First-principles data

## tetragonal Li₂TiWO₆ (P4/m, #83)
HSE06 results
calculated band gap: 2.8 eV

## rhombohedral Y₂Ni₂BiSb (R3m, #160), -1.5% isotropic strain within the (0001) plane
PBEsol results
energy relative to the unstrained cell: 5.469 meV/atom
mean in-plane stress, positive in tension: -2.778 GPa